Simulation summary

| Crystal | Symmetry | Method | Remark | Total-energy difference E − E(ordered Pmn21) [meV per atom] |
|---|---|---|---|---|
| MnFeP2 | Cc, No. 9 | r2SCAN | doubtful: it includes the strain energy of another functional's geometry | -38.51 |